DFT results

r2SCAN meta-GGA predicts that Zr substituting for Hf in Hf2NbPd9 (P4/mmm) (1 in 4) has a substitution energy of 0.16 eV.
HSE06 hybrid DFT gives zinc at the platinum position (site 1 of 2) in V₅RhPt₄ (P4/mmm) (25% Zn doping) an electronic DOS in a window of about ±0.4 eV centered on the Fermi energy of 0.561 states/eV per atom.
HSE06 hybrid DFT predicts that a neutral germanium monovacancy in Sr₂Pd₃Ge (R3̄m) (calculated in a cell of 24 atoms) has an electronic DOS in a window of about ±0.4 eV centered on the Fermi energy of 0.300 states/eV per atom.
optB88-vdW predicts that a (112̄0)-oriented TiNbCAs surface (P6̄m2) (film 6.5 angstroms in thickness) has a work function Φ of 4.03 eV.
OFR2 gives ordered Ba₁.₅Sr₁.₅Sn₀.₅Ge₀.₅O (R3̄m) (remark: doubtful: the cell and its end members may not have kept one structure) an enthalpy of mixing ΔH_mix from the R3̄m end members Ba₃Sr₃Sn₂O₂ and Ba₃Sr₃Ge₂O₂ of 3.357 meV atom⁻¹.
HSEsol gives a neutral Fe-on-Mn antisite in HfZrMnFe (F-43m) (32-atom cell) an electronic DOS in a window of about ±0.4 eV centered on the Fermi energy of 0.337 states/eV per atom, a net μ_spin per cell of 0.012 Bohr magnetons and a largest on-site spin moment of 0.142 Bohr magnetons.
HSE06 hybrid DFT predicts that a slab model of the (101̄0) surface of Au₅Al (t_film ≈ 13 Å, surface ∥ parent {11-20}_hex) has an electronic DOS in a window of about ±0.2 eV centered on the Fermi energy of 0.274 states/eV per atom.
DFT-LDA predicts that a (101̄0)-oriented ScZr₈ surface (P6/mmm) (film 14.9 angstroms in thickness) (remark: doubtful: it includes the strain energy of another functional's geometry) has a surface energy of 2.12 J m-2.